PBEsol predicts that the (010) face of alumotantite (aluminum tantalate) (16.9-Å-thick slab) has a specific surface energy of 1.38 J/m^2.
PBE predicts that the (11-20) surface of Hg4ZnSe5 (R3m) (4.3 Å film) (remark: doubtful: it includes the strain energy of another functional's geometry) has a specific surface energy of 0.08 J/m^2.
SevenNet-0 (machine-learned potential) gives the (110) face of magnesium oxide (10.4-Å-thick slab) a specific surface energy of 2.17 J/m^2. In experiments on MgO (Fm-3m), the mean surface energy is 1.2 J/m² (approximate).
SevenNet-0 (machine-learned potential) predicts that the (001) face of Fe2GeSi (P21) (4.6-Å-thick slab) has a specific surface energy of 1.28 J/m^2.
PBE predicts that the (010) surface of W2MoGe2Si4 (Imm2) (9.8 Å film) has a specific surface energy of 2.17 J/m^2.
MACE-MPA-0 (machine-learned potential) predicts that the (100) face of Ru2CoCuAl2 (Cmmm) (4.1-Å-thick slab) has a specific surface energy of 2.06 J/m^2.
PBEsol predicts that the (11-20) face of KMo2AgC2 (P-6m2) (6.2-Å-thick slab) has a specific surface energy of 1.12 J/m^2.
PBE predicts that the (010) face of PtPdSi2 (Pmc21) (11.9-Å-thick slab) (remark: doubtful: it includes the strain energy of another functional's geometry) has a specific surface energy of 1.97 J/m^2.
PBE gives the (11-20) face of TiMoC (P3m1) (4.5-Å-thick slab) a specific surface energy of 2.91 J/m^2.
r2SCAN+D3(BJ) predicts that the (110) face of CsKF2 (P4/mmm) (8.6-Å-thick slab) (remark: doubtful: it includes the strain energy of another functional's geometry) has a specific surface energy of 0.19 J/m^2.
PBEsol gives the (11-20) face of AgCd (P-6m2) (6.0-Å-thick slab) a specific surface energy of 0.86 J/m^2.
PBE gives the (100) face of InAl2P3 (Imm2) (8.0-Å-thick slab) a specific surface energy of 0.75 J/m^2.
PBEsol gives the (11-20) face of ScInN2 (R-3m) (6.5-Å-thick slab) a specific surface energy of 2.09 J/m^2.
PBEsol predicts that the (101) surface of Li4WO4 (I4/m) (5.8 Å film) has a specific surface energy of 0.54 J/m^2.
PBE predicts that the (11-20) face of GaAlN2 (P3m1) (6.3-Å-thick slab) has a specific surface energy of 1.88 J/m^2.
r²SCAN gives the (001) face of C49 hafnium disilicide (5.5-Å-thick slab) (remark: doubtful: it includes the strain energy of another functional's geometry) a specific surface energy of 1.73 J/m^2.